First-principles data

crystal, symmetry, system, method, remark, result
Cu2ZnGeTe4, I-4, "Pt substituting for Cu (site 2 of 2), 1 in 8", HSE, -, calculated gap between filled and empty levels 0.000 eV
GaAl2PSb2, "P3m1, trigonal", "Mg at the Al position (next to 4 Sb), 1 of 18 replaced", N12, -, calculated gap between filled and empty levels 0.000 eV
BaAg2SiSTe3, "P1, triclinic", "neutral S-on-Si antisite, simulation box of 32 atoms", r²SCAN, -, calculated gap between filled and empty levels 0.345 eV
kagome-staircase nickel orthovanadate, -, "Hf at the vanadium position, 1 of 4 replaced", GGA-PBEsol, -, calculated gap between filled and empty levels 0.000 eV
tantalum arsenide (TaAs), "I41md, tetragonal", "Sb at the Ta position, 1 of 18 replaced", WC, -, calculated gap between filled and empty levels 0.000 eV
copper selenophosphate (Cu3PSe4), "I-42m, tetragonal", "As at the P position, 1 of 4 replaced", r2SCAN+D3(BJ)-ATM, -, calculated gap between filled and empty levels 0.000 eV
RbCdCrCl6, "P312, trigonal", "Mn at the Cr position, 1 of 6 replaced", vdW-DF-C09, -, calculated gap between filled and empty levels 0.486 eV
GaAlPSb, "P2/m, monoclinic", "neutral Ga-on-P antisite, simulation box of 32 atoms", HSE, -, calculated gap between filled and empty levels 0.000 eV
MgVO3, "Cmcm, orthorhombic", "Zn at the vanadium position, 8.33% Zn doping", DD-r2SCANH, -, calculated gap between filled and empty levels 2.820 eV; net spin moment of the cell 9 μB; largest spin moment on one atom 0.817 μB
K2NaInAs2, "C2/c, monoclinic", "Ge at the As position, 1 of 8 replaced", AM05, -, calculated gap between filled and empty levels 0.166 eV
Hg2GeSiP4, "I-4, tetragonal", "C at the P position, 1 of 20 replaced", HSE, -, calculated gap between filled and empty levels 0.000 eV
Pb4Sn2S3Te3, "P3m1, trigonal", -, GGA-PBEsol, -, calculated gap between filled and empty levels 0.063 eV
Sn8GeSi7, "P-4, tetragonal", "neutral Sn vacancy (site 4 of 4), simulation box of 32 atoms", rev-vdW-DF2, -, calculated gap between filled and empty levels 0.000 eV
UCu2P2O10, "C2/m, monoclinic", -, PBEsol+U, -, calculated gap between filled and empty levels 1.686 eV
In8P5As2Sb, Amm2, "Se substituting for As (site 2 of 2), 16.7% Se", DFT-LDA, -, calculated gap between filled and empty levels 0.000 eV
LiScI4, C2/m, "Te substituting for I (next to 1 Li and 2 Sc), 1 in 24", DSH, -, calculated gap between filled and empty levels 2.132 eV; net spin moment of the cell 1 μB; largest spin moment on one atom 0.574 μB
RbAgPtF6, "P312, trigonal", "O at the F position, 5.56% O doping", HSE, -, calculated gap between filled and empty levels 2.218 eV; net spin moment of the cell 1 μB; largest spin moment on one atom 0.507 μB
Ca3SiO, "Imma, orthorhombic", "Ti at the Ca position (11-fold site), 16.7% Ti doping", r²SCAN, -, calculated gap between filled and empty levels 0.000 eV
orthorhombic perovskite zinc metagermanate, -, "Ru at the Ge position, 1 of 8 replaced", GAM, -, calculated gap between filled and empty levels 0.292 eV
In6NP3As2, Cm, "Ga substituting for In (site 4 of 6), 16.7% Ga", BLYP, -, calculated gap between filled and empty levels 0.024 eV
VMo2CrO6, R3, "W substituting for Cr, 1 in 4", HSEsol, "doubtful: the moment doesn't fit the electron count, so bands are partly filled on this k-mesh", calculated gap between filled and empty levels 0.000 eV; net spin moment of the cell 2.25 μB; largest spin moment on one atom 2.497 μB
indium phosphate (InPO4), "I41/amd, tetragonal", "neutral P vacancy, simulation box of 36 atoms", DD-r2SCANH, -, calculated gap between filled and empty levels 4.248 eV; net spin moment of the cell 1 μB; largest spin moment on one atom 0.861 μB
stibnite antimony trisulfide, "Pnma, orthorhombic", "Mn at the Sb position (5-fold site), 1 of 16 replaced", B3PW91, -, calculated gap between filled and empty levels 1.198 eV; net spin moment of the cell 4 μB; largest spin moment on one atom 3.849 μB
Hf3Zr2SSe9, P3m1, "Bi substituting for Se (site 1 of 9), 1 in 36", HSE06+D3(BJ), -, calculated gap between filled and empty levels 0.000 eV
beta-gallium selenide, "P63/mmc, hexagonal", "Nb at the Se position, 1 of 16 replaced", RS-DDH, -, calculated gap between filled and empty levels 0.069 eV; net spin moment of the cell 1 μB; largest spin moment on one atom 0.742 μB
TiAgF6, "P-1, triclinic", "neutral Ag vacancy, simulation box of 32 atoms", HSE, "doubtful: the run may have ended in a false, metastable or unconverged electronic or spin state", calculated gap between filled and empty levels 0.000 eV
Si3Ge2Sn, "Pmm2, orthorhombic", "Bi at the Sn position (site 1 of 2), 1 of 4 replaced", r²SCAN, -, calculated gap between filled and empty levels 0.000 eV
In2GaAs3, P21, "Al substituting for Ga, 1 in 4", DFT-LDA, -, calculated gap between filled and empty levels 0.015 eV
Al2SnTe, "I-42d, tetragonal", "neutral Sn vacancy, simulation box of 32 atoms", GGA-PBEsol, -, calculated gap between filled and empty levels 0.000 eV
Zn3Ta2O8, "C2/c, monoclinic", "Pd at the Ta position, 1 of 4 replaced", DD-RSH-CAM, -, calculated gap between filled and empty levels 3.581 eV; net spin moment of the cell 1 μB; largest spin moment on one atom 0.830 μB
MgTa2S4, "Imm2, orthorhombic", -, GGA-PBEsol, -, calculated gap between filled and empty levels 0.093 eV
vysotskite (PdS), P42/m, "Br substituting for S, 1 in 16", GGA-PBEsol, -, calculated gap between filled and empty levels 0.000 eV